{"compound": "orthorhombic Ba1 Ir1 O5 Sr2", "space_group": "No. 71", "method": "DFT-r2SCAN", "Ir-site Vzz [×10²¹ V/m²]": 17.4, "EFG asymmetry (Ir)": 0.16, "Ir quadrupolar coupling constant CQ (absolute value) [MHz]": 343, "highest nuclear quadrupole resonance frequency of iridium [MHz]": 172}
{"compound": "PdSb2(111) [Pa-3] on FeBO3(0001) [R-3c]", "method": "r2SCAN+rVV10", "interface dipole (ID) [eV]": -1.69}
{"compound": "ZnPtF5", "space_group": "C2/c", "method": "r2SCAN shifted to the HSE06 gap", "Abbe no.": 3.3}
{"compound": "rhombohedral Co8 Nb1 Zr3", "space_group": "No. 160", "method": "r2SCAN + spin-orbit coupling", "orbital moment per Nb atom (M ∥ a) [μB]": -0.010}
{"compound": "tetragonal Cl6 Cs2 Sb1", "space_group": "No. 141", "method": "r2SCAN+rVV10", "elastic stiffness C33 [GPa]": 22.3}
{"compound": "trigonal Ge1 Si1 Te3", "space_group": "No. 162", "system": "neutral Ge-site vacancy (VGe), in the germanium-rich limit", "method": "r2SCAN+rVV10", "formation enthalpy [eV]": 1.4}
{"compound": "CoMnO4", "space_group": "P-1", "method": "DFT-r2SCAN", "θCW [K]": -184}
{"compound": "tetragonal As1 Ba1 Bi1 Ca2", "space_group": "No. 99", "method": "HSE06 + spin-orbit coupling", "intrinsic S at T = 900 K (DOS scattering model) [uV/K]": -763}
{"compound": "orthorhombic Ni2 Pt5 Zn1", "space_group": "No. 55", "method": "DFT-r2SCAN", "EFG asymmetry (Ni)": 0.67}
{"compound": "cubic Mn1 Ti1", "space_group": "No. 221", "method": "DFT-r2SCAN", "average on-site plus induced spin moment μs per Mn [μB]": 1.39}
{"compound": "orthorhombic In3 Ir2 Sr3", "space_group": "No. 63", "system": "193Ir Mössbauer spectroscopy", "method": "DFT-r2SCAN", "electric quadrupole splitting at the iridium nucleus [mm/s]": -1.63, "Ir-site Vzz [×10²¹ V/m²]": -10.5, "EFG asymmetry (Ir)": 0.23}
{"compound": "Ba6PdPt2Au", "space_group": "R3", "method": "DFT-r2SCAN", "Au-site Vzz [×10²¹ V/m²]": -5.30, "EFG asymmetry (Au)": 0.00}
{"compound": "monoclinic Al2 Cu3 Ga1 Se6", "space_group": "No. 5", "method": "DFT-r2SCAN", "hole polaron effective mass [m₀]": 0.74}
{"compound": "ZrNiPt6", "space_group": "C2/m", "method": "r2SCAN + spin-orbit coupling", "magneto-crystalline anisotropy energy density K_MCA [MJ/m³]": 1.30, "anisotropy energy E_ani [meV per magnetic atom]": 1.0}
{"compound": "interface between Al0.7Si0.3O1.65 and Ge", "method": "DFT-r2SCAN", "remark": "a learned potential made the glass; this method failed its lab check", "density of the insulating layer [g/cc]": 2.523, "optical permittivity of the dielectric": 2.377}
{"compound": "rhombohedral LaAlO3", "space_group": "R-3c", "system": "Sr on La's site next to Sr on La's site", "method": "PBE0", "binding energy of the complex (Sr_La^{-1} + Sr_La^{-1} → (Sr_La–Sr_La)^{-2}, > 0 is attractive) [eV]": -0.12}
{"compound": "Ca3AuIn2", "space_group": "P4/mmm", "method": "DFT-r2SCAN", "Au-site Vzz [×10²¹ V/m²]": -2.81, "EFG asymmetry (Au)": 0.00, "Au quadrupolar coupling constant CQ (absolute value) [MHz]": 37.2, "highest nuclear quadrupole resonance frequency of gold [MHz]": 18.6}
{"compound": "tetragonal Mn1 Ru3 Sc4", "space_group": "No. 139", "method": "r2SCAN + spin-orbit coupling", "magneto-crystalline anisotropy energy density K_MCA [MJ/m³]": 0.13, "anisotropy energy E_ani [meV per magnetic atom]": 0.11}
{"compound": "hexagonal Hf1 Ti5", "space_group": "No. 189", "method": "DFT-r2SCAN", "average Ti Bader charge [e]": 0.26}
{"compound": "monoclinic C8H8O2", "space_group": "No. 14", "system": "Cl substituting for O (ClO), defect on 4e at 0.11, 0.05, 0.87, at the chemical potentials of the phases the host would decompose to", "method": "r2SCAN+rVV10 with HSE06 band edges", "remark": "further charges may be stable", "defect formation energy at the valence band maximum (q = +1) [eV]": -0.27}
{"compound": "BiTeBr/BiI3 van der Waals heterostructure", "method": "r2SCAN+rVV10 with HSE06 band edges", "electron barrier from BiI3 into BiTeBr [eV]": -0.935}
{"compound": "ZrGeTe", "space_group": "P4/nmm", "method": "r2SCAN + spin-orbit coupling", "remark": "The undoped crystal's own electrons and holes change the coefficient by 10 μV/K or more up to 10²¹ per cm³ at 300 K, up to 10²¹ at 600 K and up to 10²¹ at 900 K, and the second set's often at heavier doping and lower temperature too. Those values, of which some even have their sign reversed, hang on the overlap, and on giving electrons and holes the same relaxation time. r2SCAN can close a real gap. HSE06 gives these bands no gap", "intrinsic a-axis thermopower at room temperature [uV/K]": 1, "intrinsic a-axis thermopower at 600 K [uV/K]": 0, "intrinsic a-axis thermopower at 900 K [uV/K]": 3}
{"compound": "Ru(0001) on Sr-ended SrVO3(001) (cubic perovskite structure)", "method": "r2SCAN+rVV10", "equilibrium interface separation deq [angstrom]": 3.22}
{"compound": "KAuPaTe3", "space_group": "Cmcm", "system": "197Au Mössbauer spectrum", "method": "r2SCAN+rVV10", "electric quadrupole splitting at the gold nucleus [mm/s]": -0.54, "Au-site Vzz [×10²¹ V/m²]": -5.12, "EFG asymmetry (Au)": 0.06}